Calculated properties

Within PET-OMat-S (machine-learned potential), InLa₂MgN [P4/mmm] is found to have a VRH shear modulus G of 40.39 GPa, a Young's modulus (Voigt–Reuss–Hill average) of 100.2 GPa, a C11 of 130.9 GPa, a C12 of 24.19 GPa, a C13 of 47.61 GPa and a C33 of 83.26 GPa.

InAgTe₂O₈ [C2/m] was studied in DFT-r2SCAN (remark: doubtful), where its theoretical bandgap equals 0.36 eV.

Within B3LYP, hexagonal-diamond germanium is found to have a theoretical minimum direct band gap of 0.878 eV.

Within DFT (LDA), Hg2Br3I [Cm] (at 0.5 GPa) is found to have a V/N of 29.2 Å³/atom.

Within DFT-PBEsol, ordered BaIn₀.₅Ga₁.₅ [Cm] is found to have a B0 of 38 GPa.

Li2ZnSiS4 [Pmn21] was studied in PET-OMat-S+D3(BJ) (machine-learned potential) (remark: without LO-TO splitting), where its highest-frequency Γ mode without LO–TO splitting equals 539 cm⁻¹.

Pt₆CaB₂ [P6/mmm] was studied in SevenNet-0 (machine-learned potential), where its B0 equals 159 GPa.

NbTaCTe₂ [C2/m] was studied in r2SCAN+D3(BJ), where its V/N equals 20.0 Å³/atom.

ordered AlP₀.₅As₀.₂₅Sb₀.₂₅ [R3m] was studied in DFT (LDA), where its V/N equals 22.6 Å³/atom.

Within PET-MAD-S 1.6 (machine-learned potential), ZnSe [R3m] is found to have a softest optical mode frequency at q = 0 (negative if unstable) of 33.40 cm⁻¹.

Within DFT (LDA), YZn2Al2 [I4/mmm] is found to have a B0 of 95 GPa.

Within DFT-PBEsol, Ca₂O₂Br₃ [C2/m] is found to have a transverse elastic wave velocity in the polycrystal of 1.451 km/s and a θD from the mean sound velocity of 165.8 K.